Computed values

Si, freestanding sheet by PET-OMat-S (machine-learned potential) => mean in-plane stiffness (2D Young's modulus) 66.30 N/m
Nb₃Se₂S₄, freestanding sheet by PET-OMat-S (machine-learned potential) => mean in-plane stiffness (2D Young's modulus) 63.13 N/m
PbI₂, freestanding sheet by DFT-r2SCAN => mean in-plane stiffness (2D Young's modulus) 14.84 N/m
InSe, freestanding sheet by DFT (LDA) => mean in-plane stiffness (2D Young's modulus) 54.03 N/m
BSb, freestanding sheet by LAK => mean in-plane stiffness (2D Young's modulus) 94.55 N/m
GeSe, freestanding sheet by PET-OMAD-S (machine-learned potential) => mean in-plane stiffness (2D Young's modulus) 32.43 N/m
PtSe2, sheet by DFT-PBE => mean in-plane stiffness (2D Young's modulus) 66.84 N/m
ZnGa2O4, sheet by PET-MAD-S 1.6+D3(BJ) (machine-learned potential) => mean in-plane stiffness (2D Young's modulus) 192.9 N/m
CdBr2, sheet by DFT-PBE => mean in-plane stiffness (2D Young's modulus) 22.12 N/m
NbS2, sheet by MACE-MPA-0 (machine-learned potential) => mean in-plane stiffness (2D Young's modulus) 65.20 N/m
ordered AlSe₀.₅S₀.₅, freestanding sheet by DFT-PBEsol => mean in-plane stiffness (2D Young's modulus) 75.73 N/m
WTe₂, freestanding sheet by DFT (LDA) => mean in-plane stiffness (2D Young's modulus) 99.50 N/m
SnSe₂, freestanding sheet by SevenNet-0 (machine-learned potential) => mean in-plane stiffness (2D Young's modulus) 33.60 N/m
InBiPCl, sheet by MACE-MPA-0 (machine-learned potential) => mean in-plane stiffness (2D Young's modulus) 24.18 N/m
GaN, freestanding sheet by DFT-PBEsol => mean in-plane stiffness (2D Young's modulus) 111.8 N/m
Bi2Se3, sheet by DFT-PBE => mean in-plane stiffness (2D Young's modulus) 60.33 N/m
SnSSe, sheet by MACE-MPA-0 (machine-learned potential) => mean in-plane stiffness (2D Young's modulus) 55.70 N/m
GeSb2SeTe3, sheet by rVV10 => mean in-plane stiffness (2D Young's modulus) 73.77 N/m
ZrSn₃S₇Se, freestanding sheet by DFT-PBE => mean in-plane stiffness (2D Young's modulus) 55.55 N/m
PdTe2, sheet by DFT-r2SCAN => mean in-plane stiffness (2D Young's modulus) 38.54 N/m
ordered GaTe₀.₅Se₀.₅, freestanding sheet by PBEsol+D3(BJ) => mean in-plane stiffness (2D Young's modulus) 66.08 N/m
PbSiCS, freestanding sheet by rev-vdW-DF2 => mean in-plane stiffness (2D Young's modulus) 47.20 N/m
MoTe₂, freestanding sheet by DFT-PBEsol => mean in-plane stiffness (2D Young's modulus) 87.12 N/m
ordered InSe₀.₅S₀.₅, freestanding sheet by PW91 => mean in-plane stiffness (2D Young's modulus) 50.82 N/m
CaI₂, freestanding sheet by vdW-DF-cx => mean in-plane stiffness (2D Young's modulus) 19.52 N/m
PtS₂, freestanding sheet by GFN1-xTB (tight binding) => mean in-plane stiffness (2D Young's modulus) 50.76 N/m
WSSe, sheet by DFT-PBE => mean in-plane stiffness (2D Young's modulus) 126.7 N/m
BAs, freestanding sheet by DFT-PBEsol => mean in-plane stiffness (2D Young's modulus) 118.7 N/m
MoSTe, freestanding sheet by DFT-r2SCAN => mean in-plane stiffness (2D Young's modulus) 97.05 N/m
MoSSe, freestanding sheet by Stillinger-Weber (force field) => mean in-plane stiffness (2D Young's modulus) 96.59 N/m
Sb₂Te₃, freestanding sheet by optB88-vdW => mean in-plane stiffness (2D Young's modulus) 57.76 N/m
Bi₂S₃, freestanding sheet by PBE+D4 => mean in-plane stiffness (2D Young's modulus) 69.30 N/m